Crystal	Space group	System	Functional	Remark	Result
tetragonal strontium titanium oxide	-	Cr_Ti defect, charge +1, spin 1/2, about C1 symmetry, nucleus: Ti with 6 O at 1.83 to 2.09 Å, 3.94 Å from the atom with the most spin	DD-PBE0 on HSE06 geometries	hardly checked against measurements for such a metal; some of the distortion may be the host's own	isotropic ⁴⁷Ti hyperfine coupling a 0.63 MHz; axial ⁴⁷Ti hyperfine coupling b (A∥ = a + 2b) -0.05 MHz
rutile stannic oxide	-	Ga_Sn–N_O complex, charge +4, C1 symmetry, atom: the defect's N, with 2 O as neighbours	r²SCAN	-	single-atom (Einstein) wavenumber (stiffest axis, with all other atoms held) 977 cm-1; single-atom (Einstein) wavenumber (middle axis, with all other atoms held) 950 cm-1; single-atom (Einstein) wavenumber (softest axis, with all other atoms held) 352 cm-1
polar orthorhombic hafnium dioxide	Pca21, #29	F_O–Ti_Hf complex, charge +2, spin 1/2, on the O site with 3 Hf at a mean 2.10 Å, about C1 symmetry, nucleus: O with 1 Ti at 2.10 Å, 2 Hf at 2.16 to 2.33 Å and 1 O at 2.23 Å, with the most spin	HSE06	the electron may be partly the host's own	principal ¹⁷O hyperfine value (smallest in size) 30.2 MHz; principal ¹⁷O hyperfine value (middle in size) 31.9 MHz; principal ¹⁷O hyperfine value (largest in size) -249 MHz; core-polarization part of the isotropic ¹⁷O hyperfine coupling 81.2 MHz
N adatom on α-cristobalite SiO2(101) bearing 4.9 nm⁻² OCH3 groups	-	surface concentration 0.61E14 cm-2	r2SCAN+rVV10	at best metastable, as a reacted form is lower in r2SCAN+rVV10	net Bader charge on the adsorbate -0.01 e; vacuum level shift on adsorption 0.04 eV; magnitude of the adsorbate's Hirshfeld spin moment 2.86 μB
a free-standing (101) film of 8 cation layers cut from polar orthorhombic (Pca21) Hf0.5Zr0.5O2	-	polar axis c, Hf and Zr in alternate planes, with 3 × (O replaced by 2 F) on each face per 37 Å² cell	one-shot HSE06 on r2SCAN+rVV10 orbitals and geometries	not checked against measurements; includes the effect of the field from its faces' net charge; the bare film is only metastable; it may have no barrier to the lower form; only metastable	energy change from the bare film (per O replaced by 2 F, taking up HF and giving off H2O, negative if favorable) -2.038 eV
α-Al2O3	R-3c	Ga on Al's site next to Hf on Al's site, charge +1, atom: Hf with 6 O at 1.98 to 2.11 Å, part of the defect	r²SCAN	-	Bader charge of Hf (ground state) 2.62 e
amorphous GeSe2	-	reaction Se-Se + CH3OH → Se-OCH3 + H-Se of one molecule with one Se-Se bond, lowest found in a search over such bonds	PBE0-D3(BJ) on r2SCAN+rVV10 geometries	barely checked against measurements; a learned potential made the glass; probably about 0.2 eV too low, to judge by coupled cluster on molecules; a higher saddle may lie on the way	transition-state energy (relative to the free gas and the empty glass) 1.44 eV
reaction Ru(dmpd)2(g) + H2(g) → Ru(s) + 2 Hdmpd(g)	-	Hdmpd: 2,4-dimethyl-1,3-pentadiene, dmpd: 2,4-dimethylpentadienyl	rev-vdW-DF2	this method missed its lab check, putting depositions too far uphill	electronic reaction energy -1.22 eV; reaction free energy with each gas at 1 bar (200 °C) -1.63 eV; reaction free energy with each gas at 1 bar (300 °C) -1.75 eV; reaction free energy with each gas at 1 bar (400 °C) -1.87 eV
the reaction BH3* → BH2* + H* on Mo(321) precovered with 3.6 N(CH3)2 per nm²	-	1.11 nm² cell	RPBE//rev-vdW-DF2	any barrier to entering the layer is left out	energy of the transition state relative to the gas-phase reactant -1.87 eV
near-interfacial H_i defect in an a-ZrO2/a-Al2O3 stack	-	on the a-Al2O3 side, 0.3 Å from interface 2, bonds: 1 O at charge +1, 2 Zr at charge -1	r²SCAN	one site in one model; a metastable level in HSE06; the H stays a proton, with its electrons on the stack's own atoms; the same calculation in HSE06 missed its lab check	transition level above valence band of amorphous ZrO2 (0/-1) 1.28 eV
hexagonal La2O3	P-3m1	Hf on La's site, net spin 1 μB at charge 0 and 0 μB at charge -1, in a metastable form at charge 0	HSE06 + one-dimensional multiphonon theory	one charge is never the lowest (negative U); near or past the s-wave limit, so it only shows fast capture; such values missed their lab check badly, and real capture can be far faster	direct multiphonon capture cross-section at 300 K (electron capture at charge 0) 1.7e-14 cm²; direct multiphonon capture cross-section at 150 K (electron capture at charge 0) 2.2e-14 cm²; direct multiphonon capture cross-section at 450 K (electron capture at charge 0) 1.4e-14 cm²; direct multiphonon capture coefficient at 300 K (electron capture at charge 0) 1.9e-07 cm³/s; activation energy of the capture cross-section near 300 K (electron capture at charge 0) -0.01 eV
H/Ge(100)-(2×1) at 1 ML coverage (one H on each dimerized Ge)	-	band of the bend of GeH bonded to three Ge (2 modes per cell) at the reacting site before the step Ge-H* + Hf(NEtMe)4 → Ge-NEtMe* + HfH(NEtMe)3, computational cell 1.3 nm² in area	r2SCAN+rVV10	-	harmonic wavenumber of the band's lowest mode 552 cm-1; harmonic wavenumber of the band's highest mode 557 cm-1